{"compound": "Ba3PuO6", "space_group": "P21/c", "method": "r2SCAN", "average volume per atom [Å³ per atom]": 18.2}
{"compound": "NbAmO4", "space_group": "P2/c", "method": "r2SCAN", "average volume per atom [Å³ per atom]": 13.0}